compound & system & functional & avg. d(Pb–O_carboxyl) [Å] & mean Pb–O(H2O) bond length [Å] & number of hydrogen bonds donated to outer-sphere water molecules & hydrogen-bond number N$_{HB}$ (donor: outer waters, acceptor: solute) \\
\hline
aqueous [Pb(C$_{3}$H$_{2}$O$_{4}$)$_{2}$(H$_{2}$O)]²⁻ ion & seesaw, singlet, ligand bound by 3 carboxyl O; ligand, in any protonation state: malonate & B3LYP-D4/C-PCM with 12 explicit outer waters & 2.420 & 2.679 & 1 & 12 \\